Calculated properties

r2SCAN predicts that K3CaIr2O9 (P63/mmc) has a N(EF) of 0.36 per eV per atom.

r2SCAN gives Ho5 Ir3 (P63/mcm) a N(EF) of 0.54 per eV per atom.

r2SCAN predicts that Lu2CoGa8 (P4/mmm) has a N(EF) of 0.35 per eV per atom.

r2SCAN gives Ga1 Ta3 (Cmcm) a N(EF) of 0.39 per eV per atom.

r2SCAN+rVV10 gives Cm2SiI2 (P-3m1) a N(EF) of 0.12 per eV per atom.

r2SCAN predicts that Cr1 Fe14 Mn1 (Cmmm) has a N(EF) of 0.68 per eV per atom.

r2SCAN predicts that Ag1 Rh1 Sc3 (Cmcm) has a N(EF) of 0.60 per eV per atom.

r2SCAN predicts that Cu5 In2 Ti1 (P4/mmm) has a N(EF) of 0.33 per eV per atom.

r2SCAN gives Pd3Sb2S2 (I213) a N(EF) of 0.23 per eV per atom.

r2SCAN gives C1 In2 N1 Ti4 (P-3m1) a N(EF) of 0.42 per eV per atom.

r2SCAN predicts that In1 Pd4 Ta1 (C2/m) has a N(EF) of 0.54 per eV per atom.

r2SCAN gives Au3 Ba2 Sn5 (C2/c) a N(EF) of 0.26 per eV per atom.

r2SCAN gives Ca1 N4 Sc1 Zr2 (Imma) a N(EF) of 0.16 per eV per atom.

r2SCAN gives Ni5 Zn1 (Pmmn) a N(EF) of 0.94 per eV per atom.

r2SCAN predicts that Hf5Zr3 (Pmm2) has a N(EF) of 0.68 per eV per atom.

r2SCAN gives Ag1 Pa1 S3 (Pmc21) a N(EF) of 0.036 per eV per atom.

r2SCAN gives Al9 Ir8 Ti13 (R3m) a N(EF) of 0.052 per eV per atom.

r2SCAN predicts that Mo2 Nb3 W1 (Imma) has a N(EF) of 0.56 per eV per atom.

r2SCAN gives Ga1 Ru1 Y1 (Pnma) a N(EF) of 0.71 per eV per atom.

r2SCAN gives Co1 Hf1 Ni1 Zn1 (F-43m) a N(EF) of 0.37 per eV per atom.

r2SCAN predicts that Cu4 Se5 Te1 (Pmmn) has a N(EF) of 0.64 per eV per atom.

r2SCAN gives In3 Sc2 Y3 (Immm) a N(EF) of 0.83 per eV per atom.

r2SCAN gives Na15 Sn4 (I-43d) a N(EF) of 0.57 per eV per atom.

r2SCAN gives Ti3NbN (Pm-3m) a N(EF) of 0.55 per eV per atom.